Calculated properties

[r2SCAN meta-GGA] W5Al2C3 in R-3m, at 5 GPa: volumetric strain = -1.921 %
[HSE06+D3] dimercury diiodide in I4/mmm, under 0.5 GPa: volumetric strain = -4.122 %
[HSE06+D3] Sn₂Zr₂S₅Se₃ in P3m1, under 8 GPa: volumetric strain = -16.14 %
[r2SCAN meta-GGA] platinum silicide Pt₂Si₃ in P6₃/mmc, under 12 GPa: volumetric strain = -5.603 %
[r2SCAN meta-GGA] Nb5Ge3 in I4/mcm, at 10 GPa: volumetric strain = -4.592 %
[r2SCAN meta-GGA] strontium calcium bismuth selenide Sr₂Ca₂Bi₂Se in I4/mmm, under 2 GPa: volumetric strain = -4.968 %
[rev-vdW-DF2] ZrVS₂Se₂ in P3̄m1, under 3 GPa: volumetric strain = -7.071 %
[r²SCAN+D3(BJ)] C₂₄H₂₀O₄ in P2₁/c, under 2 GPa (remark: doubtful: two programs disagree under rVV10): volumetric strain = -10.45 %
[r2SCAN meta-GGA] intermetallic Y₆Ru₄ZnCd in P4/mmm, under 1 GPa: volumetric strain = -1.160 %
[DFT (PBEsol)] FeMnPt3Ni in P4mm, at 4 GPa (remark: not the ground state): volumetric strain = -2.867 %
[HSE06 hybrid DFT] Si₂Ge₃ in R3m, under 6 GPa: volumetric strain = -6.072 %
[r²SCAN+rVV10] C₂GeSi in R3m, under 4 GPa: volumetric strain = -3.945 %
[r2SCAN meta-GGA] sodium titanium disulfide in P3̄m1, under 5 GPa: volumetric strain = -6.276 %
[r2SCAN meta-GGA] Ga2AlB2N5 in R3m, at 9 GPa: volumetric strain = -3.494 %
[r²SCAN+D3(BJ)] C6H16ClN in P31c, at 1.5 GPa: volumetric strain = -8.386 %
[r2SCAN meta-GGA] hafnium tantalum niobium carbide HfTa₃Nb₃C₇ in R3m, under 2.5 GPa: volumetric strain = -0.781 %
[HSE06 hybrid DFT] SnNa₂BrI₃ in I4mm, under 1.5 GPa: volumetric strain = -9.442 %
[DFT (PBEsol)] CoPd3 in R-3m, at 5 GPa: volumetric strain = -2.255 %
[DFT (PBEsol)] Eu2Rh2Al8SiGe3 in I4mm, at 16 GPa: volumetric strain = -11.95 %
[r2SCAN meta-GGA] L10 RhV, under 12 GPa: volumetric strain = -4.233 %
[r2SCAN meta-GGA] AlGa₆AsSb₆ in R3m, under 2 GPa: volumetric strain = -3.281 %
[r2SCAN meta-GGA] tantalum niobium tungsten carbide TaNb₆WC₄ in P3m1, under 2 GPa: volumetric strain = -0.794 %
[DFT (PBEsol)] Gd2CuO4 in I4/mmm, at 4 GPa: volumetric strain = -2.457 %
[r²SCAN+D3(BJ)] elemental sulfur in P2₁/c, under 2 GPa: volumetric strain = -10.75 %